{"formula": "intermetallic Ca48HfAl17", "sg": "P-1, No. 2", "xc": "DFT-r2SCAN", "calculated band gap [eV]": 0.00}
{"formula": "Rh2Mo3O12", "sg": "C2/c", "xc": "r2SCAN+U", "net spin moment [μB/atom]": 0.00}
{"formula": "iron oxyfluoride", "sg": "Pbam, No. 55", "xc": "r2SCAN+U", "volume [A^3/atom]": 10.9}
{"formula": "Mg2ZrO4 (magnesium zirconium oxide)", "sg": "P4122, No. 91", "xc": "DFT-HSE06", "calculated smallest direct gap [eV]": 6.31, "calculated fundamental gap including spin–orbit effects [eV]": 6.30}
{"formula": "HgZn6O7", "sg": "P21", "xc": "DD-RSH-CAM with spin-orbit coupling", "calculated DD-RSH-CAM direct–fundamental gap difference E_g,dir − E_g [eV]": 0.00}
{"formula": "TaNbC (tantalum niobium carbide)", "sg": "P3m1, No. 156", "xc": "isotropic Eliashberg theory in r2SCAN", "r2SCAN-based critical temperature within the isotropic Migdal–Eliashberg formalism [K]": 0.0}
{"formula": "MgNiIr5CdB2", "sg": "P2/m, No. 10", "xc": "DFT-HSE06", "largest local moment [μB]": 1.13, "saturation magnetisation μ_0M_s [T]": 0.04}
{"formula": "Ta2FeCoGeSb", "sg": "I212121", "case": "(100) surface, no spin", "xc": "r2SCAN+rVV10", "E_surf [J/m^2]": 2.87}
{"formula": "Cs10Si4Te3", "sg": "P-42m", "xc": "r2SCAN+rVV10", "calculated band gap [eV]": 1.48}
{"formula": "Li4MgGe2Se7", "sg": "Cc, No. 9", "xc": "DFT-r2SCAN", "volume [A^3/atom]": 24.1}
{"formula": "Bi2Ge3Se6", "sg": "C2/m, No. 12", "xc": "r2SCAN+D4", "calculated band gap [eV]": 0.91}
{"formula": "Ca2GaO2(BO3)", "sg": "Ima2", "xc": "DFT-r2SCAN", "crystallographic density D_x [g cm⁻³]": 4.10, "formation energy ΔE_cp relative to the most competing phases [meV/atom]": 75, "cohesive energy per atom [eV atom⁻¹]": 5.85}